First-principles data

Crystal, Space group, System, Functional, Remark, Result
AlAgS2, "Pna21, #33", -, GGA-PBEsol, -, enthalpy of formation -0.8 eV per atom
Ge7SbSSe6Te, "P1, #1", dopants far apart, r²SCAN+rVV10, doubtful: the reference from which the result counts may be unsound, binding energy Eb of the defect pair (negative for attraction) -0.064 eV
Na3K3As2PH3, "R3, #146", -, HSE06, -, volume per atom 24 A^3/atom
NbTaSi2P2, "P4mm, #99", "C incorporated on the P sublattice (next to 4 Nb, 4 P and 1 Ta), site fraction 1/16", HSE06, -, mean density of states in a window of roughly ±0.4 eV centred on EF 0.186 states/eV per atom
Ni2Mn3Cr, "Amm2, #38", -, MACE-MPA-0 (machine-learned potential), -, modulus of rigidity (Hill average) 38.95 GPa; VRH-averaged elastic modulus E 101.0 GPa; ω_max(Γ) of the simulation cell 217.1 1/cm; VRH Poisson's ratio 0.296; longitudinal sound speed in the polycrystalline material 4.091 km/s; isotropic aggregate VS 2.201 km/s
SnSi11, Pm, "neutral Si interstitial, 24-atom cell", HSE06, -, theoretical largest energy gap near the Fermi level 0.345 eV; theoretical electronic gap between occupied and empty levels 0.000 eV
CrMo2VN4, "P-6m2, #187", "W incorporated on the Mo sublattice, site fraction 1/8", HSE06, doubtful: the cell isn't fully relaxed, energy of substitution 0.4 eV
Ga2InP3, "Pm, #6", "As incorporated on the P sublattice (site 6 of 6), site fraction 1/12", LDA, -, theoretical largest energy gap near the Fermi level 0.795 eV; theoretical electronic gap between occupied and empty levels 0.795 eV
Rh6NiPt, Cmmm, -, HSEsol, -, mean density of states in a window of roughly ±0.4 eV centred on EF 0.737 states/eV per atom; spin polarization P close to the Fermi level 4.66 %; maximum atom-resolved spin moment 1.377 μ_B
Sn2ZrHf5Ge, "Amm2, #38", -, SevenNet-0 (machine-learned potential), -, isotropic aggregate VS 1.413 km/s; θD from elastic constants 171.2 K
BaLaNiBiO6, Cm, "neutral Ba vacancy, 40-atom cell, from the pure elements", HSE06, doubtful: it includes the strain energy of another functional's geometry, E_f 7.6 eV
Al10Cu4Ru, "I4/mmm, #139", "Cd incorporated on the Al sublattice (site 1 of 3), site fraction 1/20", vdW-DF2, -, mean density of states in a window of roughly ±0.4 eV centred on EF 0.374 states/eV per atom
Pd2RbCs3H8, "P-4, #81", -, GGA-PBEsol, doubtful, harmonic average of the effective mass of holes over crystal directions 7.668 m₀
Rb2In2As2O, C2/m, -, rSCAN, -, theoretical band gap 1.2 eV
AgPd5Sc4, "P4/mmm, #123", -, r²SCAN+SOC, doubtful: it includes the strain energy of another functional's geometry, enthalpy of formation -0.8 eV per atom
Al5Mo, "C2/c, #15", "Si incorporated on the Mo sublattice, site fraction 1/6", LDA, -, mean density of states in a window of roughly ±0.4 eV centred on EF 0.353 states/eV per atom